Computed values

Formula & Symmetry & Theory & Remark & Log moment slope with log volume & Hydrostatic bulk modulus [GPa] \\
\hline
Sc4HfCo5 & P4/mmm, #123 & r²SCAN & - & 1.95 & 111 \\
RuIrS4 & P21/c, #14 & r²SCAN & - & 4.60 & 179 \\
FeCoAl2 & Pmma, #51 & r²SCAN & - & 3.43 & 138 \\
Ba2AuN2 & C2/c, #15 & r²SCAN & - & 2.29 & 36.2 \\
MgFeRh2 & P4/mmm & r²SCAN & - & 0.29 & 160 \\
V6WRu & Amm2, #38 & r²SCAN & - & 23.0 & 224 \\
Sm2Co5Ga2 & R-3m, #166 & r²SCAN & 4f moments left out & 1.35 & 115 \\
LaTa2Fe3 & P4/mmm, #123 & r²SCAN & - & 3.02 & 114 \\
LaMn2Si2B & P4/mmm, #123 & r²SCAN & - & 1.05 & 109 \\
Sc6NbAl5 & Immm & r²SCAN & - & 0.91 & 85.0 \\
MgTi3 & P-6m2, #187 & r²SCAN & - & 10.0 & 80.1 \\
CaLaY2 & P4mm & r²SCAN & - & 0.09 & 28.6 \\